DFT results

r²SCAN predicts that V<sub>8</sub>La<sub>4</sub>Ba<sub>3</sub>KO<sub>24</sub> in P4/mmm, No. 123 has a heat of formation of -3.10 eV atom⁻¹.

r²SCAN gives Cr3SiTe3 in R-3m a compression modulus of 47 GPa.

r²SCAN predicts that Cu<sub>2</sub>Be<sub>2</sub>O<sub>5</sub> (copper beryllium oxide) in P222<sub>1</sub>, No. 17 has a mean atomic volume of 9.2 Å3/atom.

r2SCAN+rVV10 gives Fe<sub>2</sub>ZrS<sub>7</sub> (iron zirconium sulfide) in Pmn2<sub>1</sub>, No. 31 a mean atomic volume of 16.9 Å3/atom.